Calculations on BaSr3S4 (Cmmm) with DFT-HSE06 yield a calculated largest energy gap near the Fermi level of 3.318 eV and a calculated HOMO-LUMO gap of 3.318 eV. With MVS, we obtain for H_i^{×} in rhombohedral Ag2 Sr1 Zn1 (R3m) (32-atom cell) a DOS near EF (about ±0.4 eV) of 0.430 states/eV per atom. Calculations on a sheet of Cl1 Sb1 Se1 with DFT-PBEsol yield an ionisation energy of 6.0 eV. With r2SCAN+D3(BJ), we obtain for monoclinic Ag2 Cd2 Pt1 (Cm) a calculated band gap of 0.0 eV.